Simulation summary

PET-MAD-S 1.6 (machine-learned potential) run on rhombohedral NaIrTe2 (space group R3m, rhombohedral) finished: lowest optical-branch frequency at the BZ center (negative for an imaginary mode) = 88.12 cm^-1
PBEsol run on Ba4SrO5 (space group I4/m), +3.38% shear strain between [110] and [001] finished: low-frequency dielectric constant = 91.5
r2SCAN run on BaCa2I4Br2 (space group C2) finished: maximum phonon frequency at Γ (simulation cell) = 196.1 cm^-1, mixing enthalpy with respect to P-31m BaCa2Br6 and P-31m BaCa2I6 = 2.288 meV/atom
r2SCAN run on rhombohedral BaCaSe2 (space group R-3m, rhombohedral) finished: average volume per atom = 31.2 Å3/atom